{"formula": "ZnP2(001) with a Nb3Sn(100) overlayer", "xc": "r2SCAN+rVV10", "remark": "this method failed a lab check: work of separation", "work per unit area to separate the interface into two free surfaces [J m⁻²]": 2.85}
{"formula": "InP(110) with a Mg(10-11) overlayer, coincidence cell 3", "xc": "r2SCAN+rVV10", "remark": "this method failed a lab check: work of separation", "work per unit area to separate the interface into two free surfaces [J m⁻²]": 1.27}